Computed values

Calculations on BaLa$_2$Sb$_2$ in P4/mbm with DFT-r2SCAN yield a net magnetic moment μ of 0.00 Bohr magnetons per atom.
Calculations on Mg3AsN in R-3c with DFT-r2SCAN yield a net magnetic moment μ of 0.00 Bohr magnetons per atom.
With DFT-r2SCAN, we obtain for TiV2O7 in C2/m a net magnetic moment μ of 0.00 Bohr magnetons per atom.
Calculations on Bi$_5$GaGeSi$_5$O$_{21}$ in P1 with B3LYP yield a net magnetic moment μ of 0.00 Bohr magnetons per atom.
Calculations on Sc$_2$CuGe in Amm2 with DFT-r2SCAN yield a net magnetic moment μ of 0.00 Bohr magnetons per atom.
With r2SCAN+U, we obtain for MnF2 in Fm-3m a net magnetic moment μ of 0.00 Bohr magnetons per atom.
Calculations on LiCuGaAlS$_4$ in I$\bar{4}$ with r2SCAN+rVV10 yield a net magnetic moment μ of 0.00 Bohr magnetons per atom.
With r2SCAN+rVV10, we obtain for Lu$_3$BiS$_6$ in P2$_1$/m a net magnetic moment μ of 0.00 Bohr magnetons per atom.
Calculations on Li$_2$TiS$_3$ in C2/m with r2SCAN+rVV10 yield a net magnetic moment μ of 0.00 Bohr magnetons per atom.
Calculations on Bi$_{10}$Cu$_{11}$Sb$_2$S$_{23}$ in Pm with DFT-r2SCAN yield a net magnetic moment μ of 0.00 Bohr magnetons per atom.
With DFT-r2SCAN, we obtain for Sc$_3$InO$_6$ in R3 a net magnetic moment μ of 0.00 Bohr magnetons per atom.
With optB86b-vdW, we obtain for BiO(NO3) in Cmme a net magnetic moment μ of 0.00 Bohr magnetons per atom.
Calculations on CsRbPt in P6$_3$/mmc with r2SCAN+rVV10 yield a net magnetic moment μ of 0.00 Bohr magnetons per atom.
With r2SCAN+rVV10, we obtain for Li$_{12}$Ag$_{12}$Cu$_{10}$Te$_3$I$_{32}$ in P2 (remark: the magnetic order is undecided) a net magnetic moment μ of 0.01 Bohr magnetons per atom.
With r2SCAN+U, we obtain for LuBi$_3$O$_6$ in C222 a net magnetic moment μ of 0.00 Bohr magnetons per atom.
With DFT-r2SCAN, we obtain for La$_2$Hf$_3$O$_9$ in P$\bar{3}$c1 a net magnetic moment μ of 0.00 Bohr magnetons per atom.
With DFT-r2SCAN, we obtain for ScCo7Ga16 in P1 (remark: the magnetic order is undecided) a net magnetic moment μ of 0.01 Bohr magnetons per atom.
Calculations on BiCuP$_2$Se$_6$ in C2/c with HSE06+D3 yield a net magnetic moment μ of 0.00 Bohr magnetons per atom.
Calculations on AgAu2TaTe4 in Pma2 with r2SCAN+rVV10 yield a net magnetic moment μ of 0.00 Bohr magnetons per atom.
Calculations on Na$_2$Ti$_5$O$_{11}$ in C2/m with DFT-PBEsol yield a net magnetic moment μ of 0.00 Bohr magnetons per atom.
With r2SCAN+rVV10, we obtain for (CH$_4$)$_2$(S$_6$) in P$\bar{3}$ a net magnetic moment μ of 0.00 Bohr magnetons per atom.
With DFT-r2SCAN, we obtain for ZrFe4P12 in Im-3 a net magnetic moment μ of 0.00 Bohr magnetons per atom.
With OFR2, we obtain for Zn3N2 in Ia-3 a net magnetic moment μ of 0.00 Bohr magnetons per atom.
Calculations on Sc$_6$InGa in P$\bar{6}$m2 with DFT-r2SCAN yield a net magnetic moment μ of 0.47 Bohr magnetons per atom.
Calculations on KNa$_3$Sn$_4$O$_4$F$_{12}$ in Pmc2$_1$ with DFT-HSE06 yield a net magnetic moment μ of 0.00 Bohr magnetons per atom.
With DFT-r2SCAN, we obtain for Li7Zn4GaN6 in C222 a net magnetic moment μ of 0.00 Bohr magnetons per atom.
With DFT-r2SCAN, we obtain for MnCoSb$_2$ in P$\bar{3}$m1 a net magnetic moment μ of 1.09 Bohr magnetons per atom.
Calculations on TiNF in P4/mmm with r2SCAN+rVV10 yield a net magnetic moment μ of 0.00 Bohr magnetons per atom.
With HSEsol, we obtain for In$_{32}$Sn$_8$GeS$_{31}$ in P1 a net magnetic moment μ of 0.00 Bohr magnetons per atom.
With r2SCAN+rVV10, we obtain for Hf8C4N3 in C2/m a net magnetic moment μ of 0.00 Bohr magnetons per atom.
Calculations on Y2CoOs3Si4 in P4mm with DFT-r2SCAN yield a net magnetic moment μ of 0.00 Bohr magnetons per atom.
Calculations on BeGa$_{23}$Nb$_5$PO$_{48}$ in Cm with r2SCANh (remark: the magnetic order is undecided) yield a net magnetic moment μ of 0.01 Bohr magnetons per atom.